First-principles data

compound & symmetry & case & functional & remark & HSE06 E_vac − E_VBM at the most stable surface [eV] & E_vac − E_C (HSE06) [eV] \\
\hline
(010)-oriented Ca₃PbS₄ surface & Pmmm, no. 47 & - & HSE06, as a correction to r²SCAN+rVV10 & from the mean of two faces 0.5 eV apart & 4.49 & 1.91 \\
(100)-oriented Cd₅OS₄ surface & I-4m2, no. 119 & - & HSE06, as a correction to r²SCAN+rVV10 & - & 6.61 & 4.79 \\
Ag2TeS3 & Cc & (11-1) surface & HSE06, as a correction to r²SCAN+rVV10 & about 0.4 eV more on a face of like energy & 5.91 & 3.94 \\
NaTlO & C2/m & (100) surface & HSE06, as a correction to r²SCAN+rVV10 & - & 4.29 & 2.99 \\
(110)-oriented CuCd₂GaTe₄ surface & I-42m, no. 121 & - & HSE06, as a correction to r²SCAN+rVV10 & - & 5.42 & 4.08 \\
Ag2HgGeTe2Se2 & C2 & (100) surface & HSE06, as a correction to r²SCAN+rVV10 & - & 5.10 & 4.46 \\
(001)-oriented ordered Sb₂Te₀.₇₅S₂.₂₅ surface & P-1, no. 2 & - & HSE06, as a correction to r²SCAN+rVV10 & - & 5.26 & 3.91 \\
(100)-oriented Y₂MoTe₃O₁₂ surface & Pnma, no. 62 & - & HSE06, as a correction to r²SCAN+rVV10 & - & 7.42 & 3.22 \\
(111)-oriented TlLa₃O₆ surface & Ia-3, no. 206 & - & HSE06, as a correction to r²SCAN & - & 5.89 & 3.49 \\
(001)-oriented Ba₂PdO₃ surface & Immm, no. 71 & - & HSE06, as a correction to r²SCAN+rVV10 & - & 3.25 & 1.57 \\
(10-10)-oriented SrZnOTe surface & P6₃mc, no. 186 & - & HSE06, as a correction to r²SCAN+rVV10 & - & 4.95 & 1.99 \\
(110)-oriented chalcopyrite CuGaS₂ surface & I-42d, no. 122 & - & HSE06, as a correction to r²SCAN+rVV10 & - & 6.02 & 3.69 \\